Simulation summary

- ErPtGa (Pnma): r2SCAN ρλ along the worst axis 23.9 ×10⁻¹⁶ Ω m²
- Rh2Zn2B (P4/mbm): r2SCAN volume per atom 13.0 Å³/atom
- CeCmV2O8 (I-4m2): r2SCAN+U ΔE_f -3.15 eV atom⁻¹
- GdHoAg2O4 (P-3m1): r2SCAN m* of holes parallel to the (001) plane 2.1 m₀, hole mass parallel to the c-axis 8.7 m₀